Calculated properties

PBEsol on HSE06 geometries gives the point defect Ru(Zr) in monoclinic ZrO₂ in P2₁/c (charge +1, spin 3/2, about C1 symmetry, nucleus: Zr with 7 O at 2.04 to 2.25 Å, 3.2 Å from the atom with the most spin) (remark: not checked against measurements; the sign means little, as η is near 1) a ⁹¹Zr quadrupole coupling constant C_Q of -19.0 MHz.